DFT results

r2SCAN run on PtAl2 in Fm-3m, no. 225, Bi_Pt (remark: not checked against measurements) finished: solution energy (against bulk Bi and bulk Pt) = 3.33 eV
r2SCAN run on Ni2Al3 in P-3m1, no. 164, Cd_Ni, chemical potentials bounded by the elemental phases or spontaneous vacancy formation, competing compounds not considered (remark: not checked against measurements) finished: solution energy (Ni-rich, Cd from bulk Cd) = 2.62 eV, solution energy (Al-rich, Cd from bulk Cd) = 1.02 eV
RPBE on r2SCAN geometries run on Mo3Al in Pm-3n, no. 223, Au_Al, chemical potentials bounded by the elemental phases or spontaneous vacancy formation, competing compounds not considered (remark: not checked against measurements) finished: solution energy (Mo-rich, Au from bulk Au) = 0.71 eV, solution energy (Al-rich, Au from bulk Au) = 1.63 eV
PBEsol on r2SCAN geometries run on Ta2AlC in P63/mmc, Bi on Al's site (remark: not checked against measurements; may not be converged with the cell's size) finished: solution energy (against bulk Bi and bulk Al) = 1.76 eV
RPBE on r2SCAN geometries run on Zr in P63/mmc, no. 194, Pd_Zr (remark: not checked against measurements) finished: solution energy (against bulk Pd) = -0.60 eV
HSE06 on r2SCAN geometries run on an extra La atom in amorphous ZrSiO4, charge +2, Fermi level at mid-gap, mean over cells' lowest sites (remark: not checked against measurements; a learned potential made the glass; charge or spin leaves the guest in some cells) finished: solution energy (against a free La atom) = -8.76 eV
PBEsol on r2SCAN geometries run on WSi2 in I4/mmm, no. 139, Sb_W (remark: not checked against measurements; may not be converged with the cell's size) finished: solution energy (against bulk Sb and bulk W) = 6.80 eV
RPBE on rescaled r2SCAN geometries run on RhSi in Pnma, no. 62, chlorine trapped by the rhodium vacancy, Cl coordinated by 4 Si and 1 Rh, vacancy formation energy included, Cl referenced to Cl2 gas and removed Rh to elemental Rh (remark: not checked against measurements) finished: solution energy (without zero-point energy) = 4.24 eV, solution energy (with zero-point energy from r2SCAN) = 4.27 eV